Simulation summary

HSE06@PBE predicts that MgZn4CdO6 (P3m1) has a theoretical E_g (direct) of 1.889 eV. GW (G₀W₀@PBE) gives orthorhombic SnSiO4 (Cmmm, orthorhombic) (under biaxial strain of +1% in the (010) plane) a theoretical E_g (direct) of 3.800 eV.